DFT results

PBEsol gives La2AgNiSb2 (space group P-6m2, hexagonal) a ΔE_f of -0.8 eV per atom. r2SCAN+rVV10 gives TaPt (space group P4/mmm, tetragonal) a cell volume per atom of 16 A^3/atom. r2SCAN gives LiCuGa2Se4 (space group I-4) (+1.5% uniaxial strain along [110], other dimensions held) (remark: doubtful) an orientationally averaged electronic relative permittivity ε_r,∞ of 7.135 and an orientationally averaged refractive index in the long-wavelength limit of 2.671. PBEsol gives Mg3CdSSeTe2 (space group Cm, monoclinic) an electron band mass of 0.18 m₀.